Computed values

1. Ge₄HfTaZr₂ (Pmmm, #47), under biaxial strain of +0.5% in the (010) plane: PBE first-shell Zr bond distance (max.) 2.758 angstrom, ε_⊥ (normal to the (010) plane) -0.403 %
2. HfO₈SiZr₂ (C222, #21): HSE06 theoretical energy gap 5.0 eV
3. ordered W₀.₅Mo₀.₅O₃ (Pmm2, #25), under biaxial strain of +1.2% in the (001) plane: PBE (remark: doubtful) E_strain 5.077 meV atom⁻¹
4. AgNi (R3̄m, #166), +1.5% strain along the [0001] axis, no transverse cell relaxation: PBEsol lowest Γ-point phonon frequency excluding acoustic modes (imaginary reported as negative) 106.5 cm-1